## Pt7Ca10Si3 in P6_3/mcm
r²SCAN results
interband ε2 (3 eV): 7.1
interband ε2 (5 eV): 5.3

## NiFe in Fd-3m
r²SCAN results
interband ε2 (3 eV): 12
interband ε2 (5 eV): 6.2

## Mn2VTa in P4/mmm
r²SCAN results
interband ε2 (3 eV): 34
interband ε2 (5 eV): 15

## Pt3Ru4Ni2 in C2/m
r²SCAN results
interband ε2 (0.5 eV): 187
interband ε2 (0.75 eV): 146
interband ε2 (1 eV): 122
interband ε2 (1.25 eV): 96
interband ε2 (1.5 eV): 75
interband ε2 (2 eV): 40

## Rh2Se3 in P-31c
r²SCAN results
interband ε2 (3 eV): 13
interband ε2 (5 eV): 6.1

## Zn2MgSr2 in C2/c
r²SCAN results
interband ε2 (3 eV): 3.3
interband ε2 (5 eV): 2.8

## RhBaSb in P2_1/c
r2SCAN+rVV10 results
interband ε2 (0.5 eV): 32
interband ε2 (0.75 eV): 29
interband ε2 (1 eV): 26
interband ε2 (1.25 eV): 22
interband ε2 (1.5 eV): 18
interband ε2 (2 eV): 14

## MgIrB in P6222
r²SCAN results
interband ε2 (3 eV): 16
interband ε2 (5 eV): 11

## Cr5W in Cmmm
r²SCAN results
interband ε2 (3 eV): 30
interband ε2 (5 eV): 14

## PdSi2 in Cmce
r²SCAN results
interband ε2 (3 eV): 22
interband ε2 (5 eV): 9.8

## Ru2CoCr in P4/mmm
r²SCAN results
interband ε2 (0.5 eV): 98
interband ε2 (0.75 eV): 80
interband ε2 (1 eV): 60
interband ε2 (1.25 eV): 46
interband ε2 (1.5 eV): 43
interband ε2 (2 eV): 38

## Ir3Ba2 in Cmce
r²SCAN results
interband ε2 (3 eV): 13
interband ε2 (5 eV): 7.0

## AgTiZrHf in P4mm
r²SCAN results
interband ε2 (3 eV): 12
interband ε2 (5 eV): 7.4

## Pt2Rh2La5 in Cmce
r²SCAN results
interband ε2 (0.5 eV): 82
interband ε2 (0.75 eV): 65
interband ε2 (1 eV): 46
interband ε2 (1.25 eV): 36
interband ε2 (1.5 eV): 27
interband ε2 (2 eV): 17

## Ir2B in P6_3/mmc
r²SCAN results
interband ε2 (3 eV): 13
interband ε2 (5 eV): 8.1

## Hf2TiIn in P4/mmm
r²SCAN results
interband ε2 (3 eV): 20
interband ε2 (5 eV): 8.2

## WNbTa14 in Cmmm
r²SCAN results
interband ε2 (3 eV): 16
interband ε2 (5 eV): 15

## InZr3N in Cmcm
r²SCAN results
interband ε2 (0.5 eV): 35
interband ε2 (0.75 eV): 27
interband ε2 (1 eV): 20
interband ε2 (1.25 eV): 19
interband ε2 (1.5 eV): 20
interband ε2 (2 eV): 18

## GaZnMo4C2 in P-6m2
r²SCAN results
interband ε2 (3 eV): 18
interband ε2 (5 eV): 7.7

## Y4Rh3In in P4/mmm
r²SCAN results
interband ε2 (0.5 eV): 41
interband ε2 (0.75 eV): 30
interband ε2 (1 eV): 25
interband ε2 (1.25 eV): 16
interband ε2 (1.5 eV): 10
interband ε2 (2 eV): 7.9

## InSr8 in I4/mmm
r²SCAN results
interband ε2 (0.5 eV): 73
interband ε2 (0.75 eV): 44
interband ε2 (1 eV): 22
interband ε2 (1.25 eV): 16
interband ε2 (1.5 eV): 14
interband ε2 (2 eV): 7.7

## Mg4BaGe2Si in P4/mmm
r²SCAN results
interband ε2 (0.5 eV): 1.8
interband ε2 (0.75 eV): 1.8
interband ε2 (1 eV): 2.1
interband ε2 (1.25 eV): 6.0
interband ε2 (1.5 eV): 11
interband ε2 (2 eV): 17

## RhMoZr6 in I4/mmm
r²SCAN results
interband ε2 (0.5 eV): 117
interband ε2 (0.75 eV): 66
interband ε2 (1 eV): 43
interband ε2 (1.25 eV): 26
interband ε2 (1.5 eV): 25
interband ε2 (2 eV): 26

## Rh2CrO6 in P-31m
r²SCAN results
interband ε2 (0.5 eV): 43
interband ε2 (0.75 eV): 24
interband ε2 (1 eV): 14
interband ε2 (1.25 eV): 7.1
interband ε2 (1.5 eV): 3.8
interband ε2 (2 eV): 5.1